| compound | space group | functional | formation energy [eV per atom] |
|---|---|---|---|
| manganese(II) hexafluorotitanate | R-3, No. 148 | HSE06 | -3.4 |